AlTi7N8 (space group Fm-3m) by r2SCAN+rVV10 => modulus of rigidity 198 GPa, Young's modulus (Y) 486 GPa
CdInPSe (space group R3m) by r²SCAN => formation energy from the elements -0.6 eV/atom
TiTa2W2Cu2(001) surface (space group I4/mmm), slab: large by r²SCAN => E_ads(H) from r2SCAN -0.602 eV
HoRhO3(021) surface (space group Pnma) by r²SCAN => surface formation energy 2.0 J m⁻²
PbDy4Te3 (space group Cmmm) by r²SCAN => modulus of rigidity 36 GPa, Young's modulus (Y) 91 GPa
Rh16W7TeO48 (space group Fmmm) by r²SCAN => volume 11 Å³ per atom
Mo2CuAl5 (space group P4/mmm) by r²SCAN => formation energy from the elements -0.3 eV/atom
Sr2GaSi (space group Amm2) by r²SCAN => modulus of rigidity 31 GPa, Young's modulus (Y) 73 GPa